When an I atom (bonded to Si, and to Zr of the surface; accepting 2 H bonds from O) of intact adsorbed SiH2I2 on hydroxylated monoclinic ZrO$_2$($\bar{1}$11) surface (4.5 bridging OH/nm²) (coverage = 0.75/nm2) is calculated with PBEsol ΔSCF on r2SCAN+rVV10 geometries (remark: its lab check passed, but had no case like this; at best metastable, as a reacted form is lower; a bond of the surface opens), the I 3d5/2 binding energy (referenced to the vacuum level of the adsorbate-free surface, calibrated to one measured line) is 623.71 eV.